Calculated properties

harmonic transition-state theory on optB88-vdW//rev-vdW-DF2 run on dissociation of adsorbed CH2NH into CHNH* and H* on Al-terminated ZrAl3(110) (D0₂₃ structure) (remark: the same calculation in rev-vdW-DF2 missed its lab check on barriers) finished: log10 of the forward rate constant in s⁻¹ (200 °C) = 5.7, log10 of the forward rate constant in s⁻¹ (300 °C) = 7.0, log10 of the forward rate constant in s⁻¹ (400 °C) = 7.9, log10 of the backward rate constant in s⁻¹ (300 °C, per site at unit coverages) = 6.6, log10 of the reaction probability per collision from the gas (300 °C) = 0.0
r²SCAN + transition-state theory with r²SCAN vibrations run on the W adatom on Si/W-terminated C11b WSi2(110), ideal cut (remark: this method missed its lab check on pure metals' adatoms; its lowest form is W on Si's site plus Si adatom; uses lower magnetic states in which it wasn't relaxed; this ideal face wouldn't be stable in equilibrium; may not be converged with the cell's size) finished: log10 of the surface mass-transport diffusivity δD in cm³/s at 100 °C (along [-110], stoichiometric crystal) = -66.3, log10 of the surface mass-transport diffusivity δD in cm³/s at 300 °C (along [-110], stoichiometric crystal) = -46.5, log10 of the surface mass-transport diffusivity δD in cm³/s at 400 °C (along [-110], stoichiometric crystal) = -41.0
rev-vdW-DF2 run on Ni(CO)4 adsorbed on the mixed nickel/silicon-terminated (111) face of NiSi already covered with 3.5 CH3 species per square nanometer, simulation cell of 1.16 nm² in the surface plane (remark: this method missed its lab check on clean surfaces) finished: adsorption energy (negative if bound) = -0.37 eV
r²SCAN run on tetragonal (P42/nmc) Hf0.75Zr0.25O2 with Ge on 3.12% of the cation sites, stress-free, one quasi-random Hf23Zr8GeO64 cell (remark: the same calculation in r2SCAN+rVV10 missed its lab check; functionals disagree widely) finished: mean static permittivity (at fixed strain) = 93.9, lowest principal static permittivity (at fixed strain) = 17.9, middle principal static permittivity (at fixed strain) = 113.5, highest principal static permittivity (at fixed strain) = 150.4